Simulation summary

amorphous Si3N4 slab bearing 4.3 NH2 and 4.3 NH per square nanometer of surface, etch step (*N)2(*NH)Si(NH2) + H2O(g) → (*N)(*NH)Si(NH2)(OH) + *NH (H2O breaking the Si-N back bond (to *N)), Si site with initial Si-N bond lengths of 1.71, 1.71, 1.81 and 1.85 Å, cleavage of the 1.85 Å bond, 1.16 nm² surface cell
functional: r²SCAN+rVV10
remark: one patch of a glass that a learned potential made; one site of one small amorphous model; the surface is metastable, as it has a lower form
zero-point contribution to the activation barrier measured from the adsorbed reactant: 0.00 eV
transition-state ZPVE relative to that of the separated reactants: 0.12 eV
ZPE correction to the reactant adsorption energy: 0.11 eV

gas-phase dissociative electron attachment e⁻ + IrCp(CO)(PMe3) → IrCp(CO)⁻ + PMe3
functional: B2GP-PLYP-D3(BJ)//ωB97X-D3(BJ)
remark: not checked against measurements
reaction threshold energy from thermochemistry at 0 K: 1.72 eV